DFT results

[r²SCAN+rVV10] freestanding ZrO2 membrane with (112) faces and 8 cation layers, derived from the tetragonal P42/nmc polymorph, uncapped and unpassivated, modeled in a 1×2 cell, hkl referred to a 3.6 × 3.6 × 5.2 Å unit cell (remark: not checked against measurements; it may have no barrier to the lower form; only metastable): effective CN in cation plane 1, counted from the surface of higher vacuum energy = 5.1, effective CN in cation plane 2, counted from the surface of higher vacuum energy = 5.9, effective CN in cation plane 3, counted from the surface of higher vacuum energy = 6.7, effective CN in cation plane 4, counted from the surface of higher vacuum energy = 6.8, effective CN in cation plane 5, counted from the surface of higher vacuum energy = 6.5, effective CN in cation plane 6, counted from the surface of higher vacuum energy = 6.8
[r²SCAN+rVV10] a free-standing (011) film of 8 cation layers cut from monoclinic (P21/c) Hf0.5Zr0.5O2, Hf and Zr in alternate planes, at -1.5% biaxial strain, bare (remark: not checked against measurements): effective CN in cation plane 1, counted from the surface of higher vacuum energy = 5.2, effective CN in cation plane 2, counted from the surface of higher vacuum energy = 6.0, effective CN in cation plane 3, counted from the surface of higher vacuum energy = 6.7, effective CN in cation plane 4, counted from the surface of higher vacuum energy = 6.7, effective CN in cation plane 5, counted from the surface of higher vacuum energy = 6.7, effective CN in cation plane 6, counted from the surface of higher vacuum energy = 6.7
[r²SCAN+rVV10] free-standing (001) slab of monoclinic (P21/c) HfO2 with 6 cation layers, 26 Å² surface cell, each side modified by 1 × (−3 O, +2 N) (remark: not checked against measurements): effective coordination number in cation layer 1 from the surface, averaged over both faces = 4.9, effective coordination number in cation layer 2 from the surface, averaged over both faces = 6.0, effective coordination number in cation layer 3 from the surface, averaged over both faces = 6.8